Within PBEsol on HSE06 geometries, a carbon interstitial in aluminum nitride (charge 0, spin 1, about Cs symmetry, nucleus: Al with 3 N at 1.86 to 1.87 Å and 1 C at 1.91 Å, 1.91 Å from the atom with the most spin, mean of 2 alike) (remark: the ground state is unsure; the isotropic part lacks core polarization) is found to have a ²⁷Al isotropic hyperfine coupling constant of 77.2 MHz and an axial part b of the aluminum-27 hyperfine interaction (A∥ = A_iso + 2b) of 7.82 MHz.
Within DD-PBE0 on HSE06 geometries, F on O's site next to a vacancy of O in alpha-Al2O3 (R-3c) (charge 0, spin 1/2, about C1 symmetry, nucleus: Al with 5 O at 1.88 to 2.01 Å, 2.71 Å from the atom with the most spin) (remark: the isotropic part lacks core polarization) is found to have a ²⁷Al isotropic hyperfine coupling constant of 478 MHz and an axial part b of the aluminum-27 hyperfine interaction (A∥ = A_iso + 2b) of 18.5 MHz.